Simulation summary

Co4FeNi5 [P4/mmm, tetragonal] / PBEsol / electronic DOS in a window of about ±0.2 eV centered on the Fermi energy: 1.406 states/eV per atom / spin polarization around the Fermi energy: -78.22 % / maximum site-projected spin moment: 2.734 μB
Co2Ta [Fd-3m, cubic], +1.5% isotropic strain within the (001) plane / MS0 / electronic DOS in a window of about ±0.2 eV centered on the Fermi energy: 0.791 states/eV per atom / spin polarization around the Fermi energy: 42.39 % / maximum site-projected spin moment: 1.285 μB
Sc4Sb2PS [P4/mmm, tetragonal], same cell size and shape as Sc4Sb2PSe / r2SCAN+SOC / electronic DOS in a window of about ±0.2 eV centered on the Fermi energy: 0.280 states/eV per atom
WZr2Si2 [P4/mbm, tetragonal] / PBEsol / electronic DOS in a window of about ±0.2 eV centered on the Fermi energy: 0.333 states/eV per atom
TiS [P-6m2], at 8 GPa / LAK / electronic DOS in a window of about ±0.2 eV centered on the Fermi energy: 0.141 states/eV per atom
VZrBaSrO6 [F-43m, cubic] / r²SCAN / electronic DOS in a window of about ±0.2 eV centered on the Fermi energy: 0.345 states/eV per atom / spin polarization around the Fermi energy: 100 % / maximum site-projected spin moment: 0.979 μB
Sc3Ru2Ga [P4/mmm] / PBEsol / electronic DOS in a window of about ±0.2 eV centered on the Fermi energy: 0.496 states/eV per atom / Hill-averaged shear modulus G_H: 60.86 GPa / Hill-averaged Young's modulus: 157.0 GPa / second-order elastic constant C11: 227.4 GPa / second-order elastic constant C12: 78.88 GPa / second-order elastic constant C13: 87.36 GPa
Al4CuCo3 [P3m1, trigonal] / optB86b-vdW / electronic DOS in a window of about ±0.2 eV centered on the Fermi energy: 0.872 states/eV per atom / spin polarization around the Fermi energy: -38.41 % / maximum site-projected spin moment: 1.358 μB
Ba2LuWO6 [P4/mmm], +2% uniaxial strain along [100] / r²SCAN / electronic DOS in a window of about ±0.2 eV centered on the Fermi energy: 0.211 states/eV per atom / energy relative to the unstrained structure: 3.386 meV/atom / uniaxial tensile stress (negative in compression): 4.182 GPa
Ag3Mg2Ba [P4/mmm, tetragonal] / PBEsol (remark: doubtful) / electronic DOS in a window of about ±0.2 eV centered on the Fermi energy: 0.433 states/eV per atom
AuNi [R-3m, rhombohedral], same cell size and shape as PdAu / TPSS / electronic DOS in a window of about ±0.2 eV centered on the Fermi energy: 1.217 states/eV per atom / ⟨v_F⟩: 3.258 10⁵ m/s / spin polarization around the Fermi energy: -69.05 % / maximum site-projected spin moment: 0.616 μB
Nb6MgPd3 [Amm2] / PBEsol / electronic DOS in a window of about ±0.2 eV centered on the Fermi energy: 0.793 states/eV per atom / Hill-averaged shear modulus G_H: 57.21 GPa / Hill-averaged Young's modulus: 154.3 GPa / ν_VRH: 0.349 / longitudinal wave speed c_L in a polycrystal: 5.239 km s⁻¹ / shear sound speed (polycrystalline): 2.526 km s⁻¹
WNbGe [P4/nmm, tetragonal], same cell size and shape as ZrWGe / LDA / electronic DOS in a window of about ±0.2 eV centered on the Fermi energy: 0.723 states/eV per atom
Pd6Ge2Si [P-62m, hexagonal] / PBEsol / electronic DOS in a window of about ±0.2 eV centered on the Fermi energy: 0.250 states/eV per atom / Hill-averaged shear modulus G_H: 55.36 GPa / Hill-averaged Young's modulus: 151.3 GPa / second-order elastic constant C11: 260.5 GPa / second-order elastic constant C12: 161.4 GPa / second-order elastic constant C13: 167.9 GPa
Pd3Si4 [R-3m] / PBEsol / electronic DOS in a window of about ±0.2 eV centered on the Fermi energy: 0.327 states/eV per atom
Zn2CaAs2 [P4/nmm, tetragonal], same cell size and shape as CaCu2As2 / HSE06 (remark: doubtful) / electronic DOS in a window of about ±0.2 eV centered on the Fermi energy: 0.455 states/eV per atom
Sr6IrO [P-31m] / PBEsol / electronic DOS in a window of about ±0.2 eV centered on the Fermi energy: 0.656 states/eV per atom
CoIr4Ru3 [Amm2, orthorhombic] / LDA / electronic DOS in a window of about ±0.2 eV centered on the Fermi energy: 1.078 states/eV per atom
Tl2VF4 [I4/mmm, tetragonal], -3% isotropic strain within the (110) plane / PBEsol / electronic DOS in a window of about ±0.2 eV centered on the Fermi energy: 0.440 states/eV per atom / spin polarization around the Fermi energy: 75.11 % / maximum site-projected spin moment: 1.952 μB / energy relative to the unstrained structure: 6.189 meV/atom / mean in-plane stress (negative in compression): -2.034 GPa
MoNbBa2O6 [Fm-3m, cubic], external pressure of 5 GPa / PBEsol (remark: not the ground state) / electronic DOS in a window of about ±0.2 eV centered on the Fermi energy: 0.357 states/eV per atom / spin polarization around the Fermi energy: 12.07 % / maximum site-projected spin moment: 0.149 μB
Ti3SSe3Te2 [P3m1] / rev-vdW-DF2 / electronic DOS in a window of about ±0.2 eV centered on the Fermi energy: 0.423 states/eV per atom
B2 CoGa [Pm-3m], +1.5% biaxial strain in the (111) plane / AM05 / electronic DOS in a window of about ±0.2 eV centered on the Fermi energy: 0.721 states/eV per atom / ⟨v_F⟩: 2.626 10⁵ m/s / energy relative to the unstrained structure: 6.436 meV/atom / mean in-plane stress (negative in compression): 5.866 GPa
Zn2Au2LaMg [C2/m, monoclinic] / LDA / electronic DOS in a window of about ±0.2 eV centered on the Fermi energy: 0.586 states/eV per atom
Co4RuNb [F-43m, cubic], +1.5% isotropic strain within the (111) plane / TM / electronic DOS in a window of about ±0.2 eV centered on the Fermi energy: 1.070 states/eV per atom / spin polarization around the Fermi energy: -45.51 % / maximum site-projected spin moment: 1.603 μB